Simulation summary

- tetragonal LaLuCu₂O₂Se₂ (P4mm), neutral Cu(Lu), periodic cell with 32 atoms: PBEsol+SOC (remark: doubtful: the moment doesn't fit the electron count, so bands are partly filled on this k-mesh) total spin magnetic moment of the cell 0.913 μ_B, highest spin magnetic moment among all atomic sites 0.502 μ_B, maximum absolute local orbital moment 0.102 μ_B
- rhombohedral GeBi₂Se₄ (R3̄m), Ti(Bi), substitution level 1/8: HLE17 total spin magnetic moment of the cell 1 μ_B, highest spin magnetic moment among all atomic sites 1.063 μ_B